Computed values

Task: estimate the HSE06 result for InAl3P3As (Pmm2).
Answer: calculated smallest direct gap 2.229 eV

Task: estimate the SevenNet-l3i5 (machine-learned potential) result for HfV2C2 (R-3m).
Answer: V/N 12 Å3/atom

Task: estimate the r2SCAN result for Re5Ga (No. 65) (-3% biaxial strain parallel to (100)).
Answer: lattice parameter a 4.120 Å, lattice parameter b 10.70 Å, unit-cell edge length c 3.886 Å, crystal density 19.40 g/cm³, mean NN distance 2.627 Å and shortest Re nearest-neighbour distance 2.616 Å

Q: What does PBEsol give for ordered Ba0.5Ca0.5As (No. 187) (+1% uniaxial deformation along [1-100])?
A: The V/N is 31 Å3/atom.

Task: estimate the r2SCAN result for Hf2Nb2CN3 (No. 164).
Answer: near-Fermi-level density of states (DOS, window half-width ≈ 0.2 eV) 0.297 states/eV per atom

Task: estimate the LC-ωPBE result for ordered MoS0.5SeTe0.5 (No. 160).
Answer: calculated band gap 4.2 eV

Q: What does PBEsol give for Hf2NbBi (P4/mmm) (on the lattice of Hf2NbSb)?
A: The near-Fermi-level density of states (DOS, window half-width ≈ 0.2 eV) is 0.604 states/eV per atom and the mean Fermi speed is 4.547 10⁵ m/s.

Q: What does r2SCAN give for WAlC2 (P3m1)?
A: The lattice parameter a is 3.307 Å, the unit-cell edge length c is 5.322 Å, the crystal density is 7.739 g/cm³ and the mean NN distance is 1.974 Å.

Task: estimate the LDA result for ordered CsAgSe0.5Te0.5 (No. 99) (remark: doubtful).
Answer: ε∞ (isotropic average) 7.368 and direction-averaged n(0) 2.714

Task: estimate the DD-PBE0 result for CsKRb2Li4Te4 (I4mm) (+1.5% biaxial strain in the (001) plane).
Answer: calculated band gap 3.7 eV

Task: estimate the HSE06 result for ordered Ga0.5Al1.5NP (No. 6) (+4.5% uniaxial deformation along [001]).
Answer: calculated smallest direct gap 1.375 eV

Task: estimate the HSE12s result for WNb3C3 (No. 160).
Answer: V/N 12 Å3/atom

Task: estimate the r2SCAN result for Ti5Sn (No. 65).
Answer: V/N 18 Å3/atom

Task: estimate the r2SCAN result for RuAgZnSn (F-43m) (remark: doubtful: differences from other cells or methods may come from unequal k-meshes, smearings or other settings; without LO-TO splitting).
Answer: highest optical phonon frequency at Γ 169 cm⁻¹

Q: What does GFN1-xTB (tight binding) give for ordered Sn0.5Ge0.25Si0.25 (No. 160)?
A: The bulk elastic modulus is 65 GPa.

Task: estimate the PBEsol result for Na4ZnAs2 (No. 166).
Answer: lowest optical phonon frequency at Γ (imaginary shown as negative) 34.71 cm⁻¹

Task: estimate the HSE06 result for Sr2CuZnO4 (P4/mmm) (+2% biaxial strain in the (001) plane).
Answer: calculated band gap 0.0 eV

Task: estimate the HSE06 result for BaPbBr4 (No. 2).
Answer: calculated band gap 3.8 eV

Q: What does PBEsol give for InSnI2Br (No. 8)?
A: The bulk elastic modulus is 12 GPa.

Task: estimate the r2SCAN result for ZnCdHgAsI3 (No. 6).
Answer: electron effective mass 0.17 m₀

Task: estimate the LDA result for Mg4ZnHgO6 (No. 12) (remark: doubtful).
Answer: harmonic mean of the directional hole effective masses 1.060 m₀

Q: What does AM05 give for InGaTe (P3m1) (+2% uniaxial strain along [0001])?
A: The near-Fermi-level density of states (DOS, window half-width ≈ 0.2 eV) is 0.332 states/eV per atom and the mean Fermi speed is 8.413 10⁵ m/s.

Task: estimate the r2SCAN+D3(BJ) result for Rb2CdF2I2 (I4/mmm) (remark: without LO-TO splitting).
Answer: highest optical phonon frequency at Γ 212 cm⁻¹

Task: estimate the vdW-DF2 result for Sr3V2O8 (No. 166).
Answer: ΔEf -3.3 eV atom⁻¹

Task: estimate the HSE06 result for FePdCu2 (P4mm).
Answer: near-Fermi-level density of states (DOS, window half-width ≈ 0.2 eV) 0.344 states/eV per atom, spin polarisation in the vicinity of the Fermi level -35.60 % and max. atomic spin moment ms 3.455 μB

Q: What does HSE06 give for Ba2Pb2As2O (No. 139) (fixed Ba2Ca2As2O cell)?
A: The lowest optical phonon frequency at Γ (imaginary shown as negative) is -69.83 cm⁻¹.

Q: What does SevenNet-0+D3(BJ) (machine-learned potential) give for PNO2F6 (No. 12)?
A: The V/N is 12 Å3/atom.

Task: estimate the PET-MAD-S 1.6 (machine-learned potential) result for RbIn2ClBr2 (No. 139).
Answer: ΔEf -1.3 eV atom⁻¹

Q: What does PET-MAD-S 1.6 (machine-learned potential) give for In2AlN3 (No. 156)?
A: The V/N is 14 Å3/atom.

Task: estimate the PET-MAD-S 1.6 (machine-learned potential) result for PtSO4 (I-4).
Answer: bulk elastic modulus 75 GPa

Q: What does LDA give for PtCu2Al (No. 123)?
A: The lowest optical phonon frequency at Γ (imaginary shown as negative) is 126.3 cm⁻¹.

Task: estimate the PBEsol result for SrAuCuGe2 (No. 119) (+1.5% biaxial strain parallel to (001)).
Answer: calculated band gap 0.0 eV